WSCl4 (#2)
functional: rMGGAC
computed E_gap: 2.25 eV

Ga3AlBP5 (#160), uniaxially strained by -0.75% along [11-20]
functional: GGA-PBEsol
computed E_gap: 0.72 eV